DFT results

Within PBE, rhombohedral Li2GeCrS6 (R3, rhombohedral) (remark: doubtful: it includes the strain energy of another functional's geometry) is found to have a formation energy of -0.5 eV per atom.

Within LDA, trigonal Nb6CN2 (P-31m, trigonal) (P-31m order with 33% unlike pairs) (remark: doubtful: it includes the strain energy of another functional's geometry) is found to have a formation energy of -1.1 eV per atom.

Within optB88-vdW, trigonal BiAsTe (P3m1, trigonal) (remark: doubtful: it includes the strain energy of another functional's geometry) is found to have a formation energy of 0.0 eV per atom.

Within PBEsol, SnCdTe2 (R-3m) is found to have a formation energy of -0.3 eV per atom.

Within TPSS, hexagonal ZrSiC2 (P63mc, hexagonal) (remark: doubtful: it includes the strain energy of another functional's geometry) is found to have a formation energy of -0.1 eV per atom.

rhombohedral Sn9Si (R3m, rhombohedral) was studied in PBE+D3(BJ) (remark: doubtful: it includes the strain energy of another functional's geometry), where its formation energy equals 0.1 eV per atom.

Y3CH5 (P-62m) was studied in PBE (remark: doubtful: it includes the strain energy of another functional's geometry), where its formation energy equals -0.2 eV per atom.

LiMg2Co3O8 (R3m) was studied in PBEsol, where its formation energy equals -1.7 eV per atom.

Within SevenNet-0 (machine-learned potential), HfZrSn2O8 (I-4) is found to have a formation energy of -2.5 eV per atom.

Within r²SCAN, a sheet of Bi2SSe2 (remark: doubtful: it includes the strain energy of another functional's geometry) is found to have a formation energy of -0.4 eV per atom.

tetragonal Mg3PdCu8 (P-4m2, tetragonal) was studied in PBEsol, where its formation energy equals -0.2 eV per atom.

Within PBEsol, tetragonal IrRhNiAl3 (P4mm, tetragonal) is found to have a formation energy of -0.9 eV per atom.

rhombohedral YSc4In2N7 (R3m, rhombohedral) was studied in PBEsol, where its formation energy equals -1.4 eV per atom.

AlB7N8 (P-6m2) was studied in r2SCAN+rVV10 (remark: doubtful: it includes the strain energy of another functional's geometry), where its formation energy equals -1.2 eV per atom.

Within PBE+D3(BJ), trigonal Cu2GaAlO4 (P-3m1, trigonal) is found to have a formation energy of -1.7 eV per atom.

orthorhombic TiSi2O6 (C222, orthorhombic) was studied in AM05 (remark: doubtful: it includes the strain energy of another functional's geometry), where its formation energy equals -2.7 eV per atom.